Computed values

With MS0, we obtain for Al₃Ru₄W (No. 123) a density of states within about 0.2 eV of the Fermi level of 0.286 states/eV per atom. With PBEsol+DMFT, we obtain for KY2FeO6 (R-3) a largest lasting moment of a d shell in the paramagnet of 2.888 μB and a largest instantaneous moment of a d shell of 3.149 μB.